HSE06 predicts that V2MoFe (P4/mmm) has a density of states within about 0.4 eV of the Fermi level of 0.337 states/eV per atom.
HSE06 gives a neutral Ga vacancy in Sc4NiCu2Ga (R-3m) (32-atom cell) a density of states within about 0.4 eV of the Fermi level of 0.501 states/eV per atom.
PBEsol predicts that a P-for-C substitution (site 4 of 6) in Nb₂W₃MoC₆ (Pmm2, orthorhombic) (8.33% P-doped) has a density of states within about 0.4 eV of the Fermi level of 0.412 states/eV per atom.
r2SCAN gives Ag₈In₂Sn (P-1, triclinic) a density of states within about 0.4 eV of the Fermi level of 0.267 states/eV per atom.
OFR2 gives a C-for-N substitution (next to 3 Ta and 3 V) in TaNbV₂N₄ (P-6m2, hexagonal) (substituted fraction x = 1/16) a density of states within about 0.4 eV of the Fermi level of 0.340 states/eV per atom.
SCAN gives C15 YCo₂ a density of states within about 0.4 eV of the Fermi level of 0.845 states/eV per atom, a spin polarisation near the Fermi level of -47.77 % and a largest spin moment on one atom of 1.257 μB.
r2SCAN+rVV10 predicts that a neutral Rh antisite on the Ti site in Ti₆Rh₇Al₁₆ (Fm-3m, cubic) (29-site supercell) has a density of states within about 0.4 eV of the Fermi level of 0.437 states/eV per atom.
r2SCAN+rVV10+SOC predicts that Sc₃CuZn₃Si₂ (P31m, trigonal) has a density of states within about 0.4 eV of the Fermi level of 0.281 states/eV per atom.
MVS gives RuGa₂Al₆ (P31m, trigonal) a density of states within about 0.4 eV of the Fermi level of 0.214 states/eV per atom.
HSE06 gives a Cl-for-S substitution in Sc₄As₂SeS (P2/m, monoclinic) (substituted fraction x = 1/4) a density of states within about 0.4 eV of the Fermi level of 0.346 states/eV per atom.
HSE06 predicts that a Ta-for-vanadium substitution (site 1 of 3) in V₆MoRu (P4/mmm, tetragonal) (substituted fraction x = 1/24) has a density of states within about 0.4 eV of the Fermi level of 0.796 states/eV per atom.
BEEF-vdW predicts that a neutral Bi vacancy in Ba₄BiSe₂ (I4₁/amd, tetragonal) (28-site supercell) (remark: doubtful: the average over energy may be far from the value at the Fermi level itself, and can even change the other way) has a density of states within about 0.4 eV of the Fermi level of 0.822 states/eV per atom.
PBEsol predicts that the neutral O interstitial in Nb₂RuPd₅ (Pbam, orthorhombic) (32-site supercell) has a density of states within about 0.4 eV of the Fermi level of 0.501 states/eV per atom.
PBEsol predicts that CoPt₃Se₈ (R-3m, rhombohedral) has a density of states within about 0.4 eV of the Fermi level of 0.405 states/eV per atom.
r2SCAN gives Ba2Pt2InSnGe4 (P4mm) a density of states within about 0.4 eV of the Fermi level of 0.344 states/eV per atom.
PBEsol predicts that a neutral Y vacancy in Y₂CS (R-3m, rhombohedral) (28-site supercell) has a density of states within about 0.4 eV of the Fermi level of 0.565 states/eV per atom.